At the r²SCAN level, the recoil ejection of Cl from the surface of initially bare amorphous InGaZnO4, then modified (added HCl: 6.0 per nm²) (kick along the outward normal to the Cl atom, which has 1 Cl-Zn bond to the surface and lies 0.59 Å below the highest atom, 1.16 nm² cell at 0 K) (remark: a learned potential made the glass) shows an interatomic distance in the Cl–Zn bond to the surface before momentum transfer of 2.24 Å, a Bader effective charge of the struck chlorine atom before momentum transfer of -0.64 e and a mean Bader charge ⟨q_Zn⟩ of its bonding partners before the recoil of 1.19 e.